Simulation summary

## amorphous indium gallium zinc oxide with an atomic ratio of In:Ga:Zn = 3:2:1, O atom (of a hydroxyl; neighbours Ga at 1.90 Å (which has 5 O), Zn at 1.95 Å (4 O), In at 2.65 Å (6 O); H at 1.002 Å; 1.0 Å from the defect) at interstitial H (charge -1; as a hydroxyl; nearest metals Ga at 2.4 Å, Ga at 2.5 Å, Zn at 2.5 Å, In at 2.7 Å and In at 2.7 Å)
r2SCAN meta-GGA results
remark: such values missed their lab check; a learned potential made the glass; it may ionize in a larger cell; metals trap two of the electrons, and in HSE06 such forms are almost never as stable as charge +1
C_Q(¹⁷O): 4.24 MHz
quadrupolar asymmetry: 0.46